{"formula": "ordered Hf0.5Ti0.5O2", "sg": "I41/amd, no. 141", "case": "lattice parameters set to HfSiO4 values", "xc": "HSE06", "calculated band gap [eV]": 5.79, "measured": "Hf0.5Ti0.5O2 (orthorhombic, Pbcn): optical gap 3.42 eV (film, annealed, indirect allowed transition, XPS Hf:Ti 0.38:0.62, optical absorption)"}
{"formula": "ordered Sr1.75Ca0.25As", "sg": "R3m, no. 160", "xc": "optB88-vdW", "calculated band gap [eV]": 0.00}